[DFT-PBEsol] B in the symmetric tilt Σ3(112)/[1-10] GB of fcc Rh, one solute per 0.71 nm² of boundary area (remark: the same calculation in r2SCAN missed its lab check): segregation energy from an interstitial site in bulk Rh (negative if bound) (most stable site) = -1.25 eV